tetragonal CaMgWMoO8 (I-4) by PBE (remark: doubtful) -> hole mass (harmonic mean over directions) 2.068 m_e
PbCdTeSO6 (Pm) by PBE -> hole mass (harmonic mean over directions) 1.265 m_e
monoclinic MgCd$_2$ZnS$_4$ (Cm) by PBEsol -> hole mass (harmonic mean over directions) 0.456 m_e, shear modulus (Hill average) 19.92 GPa, Young's modulus (Hill average) 54.09 GPa
tetragonal MgPbO$_2$ (P4mm) by rev-vdW-DF2 (remark: doubtful) -> hole mass (harmonic mean over directions) 1.159 m_e
half-Heusler ScPdSb (F-43m) by PW91 (remark: doubtful: the gap is so narrow that the bands may be inverted) -> hole mass (harmonic mean over directions) 0.296 m_e
delta-GaSe (P63mc), sheet, 1 layer by LDA -> hole mass (harmonic mean over directions) 2.917 m_e
monoclinic Mg$_2$Sc$_2$AlGaO$_8$ (Pm) by LDA (remark: doubtful) -> hole mass (harmonic mean over directions) 2.117 m_e
orthorhombic K$_4$Ag$_2$NbVS$_8$ (F222) by PBE -> hole mass (harmonic mean over directions) 1.565 m_e, energy of mixing from K2AgVS4 and K2AgNbS4 in the Fddd structure 0.795 meV/atom